Simulation summary

Compound, Symmetry, Case, Functional, Remark, Result
cubic ZrHf3N4, "Pm-3m, no. 221", -, PBEsol, -, "DOS near E_F (about ±0.4 eV) 0.309 states/eV per atom; isotropic shear modulus μ (Hill approximation) 167.2 GPa; VRH-averaged elastic modulus E 420.2 GPa; maximum zone-centre vibrational frequency of the computational cell 534.0 cm-1; E_mix (ref. HfN and ZrN, both Fm-3m) 2.161 meV/atom; ν_VRH 0.256"
hexagonal Ga3Ti2Hf3, "P6_3/mcm, no. 193", "neutral antisite Ti on the Ga sublattice, 32-atom cell", r2SCAN, "doubtful: the average over energy may be far from the value at the Fermi level itself, and can even change the other way", DOS near E_F (about ±0.4 eV) 0.815 states/eV per atom
trigonal Ge3Si2C, "P3m1, no. 156", -, PBEsol, -, DOS near E_F (about ±0.4 eV) 0.153 states/eV per atom
beta-MoGe2, I4/mmm, "W substituting for Mo, under +1% of biaxial strain in the (001) plane, 1 in 9", optB88-vdW, -, DOS near E_F (about ±0.4 eV) 0.248 states/eV per atom
BiTaN2S, P-6m2, -, AM05, -, DOS near E_F (about ±0.4 eV) 0.154 states/eV per atom
cubic GaInPt, "F-43m, no. 216", "Al atom occupying a Ga lattice site, 1 in 8", PBE, -, DOS near E_F (about ±0.4 eV) 0.450 states/eV per atom
RuNi6Al7, P4/mmm, -, PBE, -, DOS near E_F (about ±0.4 eV) 0.449 states/eV per atom
orthorhombic Al6Cu3IrRu4, "Amm2, no. 38", -, PBEsol, -, DOS near E_F (about ±0.4 eV) 0.499 states/eV per atom
B2 cobalt monoaluminide, -, "Ru atom occupying a Co lattice site, 12.5% Ru", PBE, "doubtful: the average over energy may be far from the value at the Fermi level itself, and can even change the other way", DOS near E_F (about ±0.4 eV) 0.413 states/eV per atom
NbWSSe3, Pm, -, LDA, doubtful, DOS near E_F (about ±0.4 eV) 0.463 states/eV per atom
orthorhombic LiB2C4, "Amm2, no. 38", "neutral C-site vacancy (site 1 of 3), 28-atom cell", PBE, -, DOS near E_F (about ±0.4 eV) 0.090 states/eV per atom
hexagonal TiHfN2, "P-6m2, no. 187", "Sn atom occupying a Ti lattice site, 1 in 9", r2SCAN, -, DOS near E_F (about ±0.4 eV) 0.316 states/eV per atom
HfZrN2, P-3m1, "neutral N interstitial, 32-atom cell", PBEsol, -, DOS near E_F (about ±0.4 eV) 0.252 states/eV per atom
monoclinic Ni3PdSi4, "Pm, no. 6", -, MS2, -, DOS near E_F (about ±0.4 eV) 0.285 states/eV per atom
triclinic Si6C5Ge, "P1, no. 1", -, LDA, -, DOS near E_F (about ±0.4 eV) 0.079 states/eV per atom
Ta3Nb2VC3, P3m1, "Hf substituting for Nb (site 1 of 2), 1 in 8", PBE, -, DOS near E_F (about ±0.4 eV) 0.443 states/eV per atom
trigonal Mn2SrP2, "P-3m1, no. 164", "neutral Mn-site vacancy, 30-atom cell", PBEsol, -, DOS near E_F (about ±0.4 eV) 0.738 states/eV per atom; spin polarization P close to the Fermi level -1.85 %; total magnetic moment per cell 19.88 Bohr magnetons; maximum spin magnetic moment on a single atom 2.069 Bohr magnetons
trigonal WNbSe2Te2, "P3m1, no. 156", "neutral antisite Te on the Se sublattice (next to 3 Nb), 24-atom cell", PBE+D3(BJ), doubtful, DOS near E_F (about ±0.4 eV) 0.432 states/eV per atom
orthorhombic MoW, "Pmmm, no. 47", "Zr atom occupying a W lattice site (next to 4 Mo and 4 W), 6.25% Zr", PBEsol, -, DOS near E_F (about ±0.4 eV) 0.511 states/eV per atom
trigonal Ge3Si3C2, "P3m1, no. 156", -, r2SCAN+D3(BJ), -, DOS near E_F (about ±0.4 eV) 0.237 states/eV per atom
HfZr2Ti2N5, C2/m, "Ta substituting for Zr, 25% Ta", SCAN, -, DOS near E_F (about ±0.4 eV) 0.392 states/eV per atom
NiAs-type nickel monotelluride, "P6_3/mmc, no. 194", "(11-20)-oriented surface, 4.0 Å film", PBE, doubtful, DOS near E_F (about ±0.4 eV) 1.063 states/eV per atom
Hf2MoSiC4, P3m1, -, PBE, -, DOS near E_F (about ±0.4 eV) 0.523 states/eV per atom
hexagonal NbSSe, "P-6m2, no. 187", "neutral Nb-site vacancy (next to 6 Se), 24-atom cell", PBE+D3(BJ), -, DOS near E_F (about ±0.4 eV) 0.578 states/eV per atom